crystal; space group; case; functional; result
ScLaGe3; P63/mmc; -; GGA-PBEsol; "G 49 GPa; modulus of elasticity in tension 122 GPa"
Al2ZrGe(112); I4/mmm; -; r²SCAN; specific surface energy 1.09 J/m^2
Ta2Pb2O7; Ima2; -; r2SCAN+rVV10; bulk modulus K 139 GPa
Tl2Si2O5; Fm-3m; -; HSE; "calculated direct band gap 4.03 eV; calculated band gap including spin-orbit coupling 3.93 eV; volumetric mass density 4.72 g/cc; formation energy ΔE_cp relative to the most competing phases -19 meV/atom"
PtLa6I10; P-1; -; r2SCAN+rVV10; ΔE_f -1.60 eV per atom
NiSO4; Cmcm; -; r2SCAN+U; bulk modulus K 94 GPa
AgGeBr3·H2O; Cc; -; HSE; "calculated direct band gap 4.49 eV; volumetric mass density 2.97 g/cc"
Zr4HfGe3; I4/mcm; -; r²SCAN; bulk modulus K 130 GPa
TiZr11Ge2N4Te2; Pmm2; -; r²SCAN; V/N 17.3 Å3/atom
Cd2TlLiSe4; I-42m; Ag in an interstitial position (Ag_i); r2SCAN+rVV10; "lattice volume expansion due to a single silver interstitial 17.3 Å³; change in total magnetic moment of the cell on adding one Ag atom 0.00 μB"
Cd3ZnO4; Pmn21; -; r²SCAN; "volumetric mass density 7.59 g/cc; formation energy ΔE_cp relative to the most competing phases 33 meV/atom; cohesive energy per atom 3.32 eV per atom; electronic density of states at the Fermi level N(E_F) 0.01 per eV per atom"
Nb2Na3O4; P-3m1; -; r2SCAN+rVV10; "barrier height for layer gliding 0.45 meV/Å²; interlayer slip barrier (harder-to-shear interface if there are two) 0.45 meV/Å²"